{"compound": "Ga atom occupying an Ni site in amorphous Ni50Ta50", "system": "mean over sites", "method": "PBEsol on r2SCAN geometries", "remark": "the same calculation in r2SCAN missed its lab check; a learned potential made the glass; only 2 sites gave a value; sites were chosen for an easy hop of the host's atom", "ΔEa vs Ni self-diffusion, vacancy hop (barrier difference − binding) [eV]": -0.01}
{"compound": "Sb atom occupying an Ni site in amorphous Ni55W45", "system": "mean over sites", "method": "RPBE on r2SCAN geometries", "remark": "the same calculation in r2SCAN missed its lab check; a learned potential made the glass; only 2 sites gave a value; sites were chosen for an easy hop of the host's atom", "ΔEa vs Ni self-diffusion, vacancy hop (barrier difference − binding) [eV]": -0.61}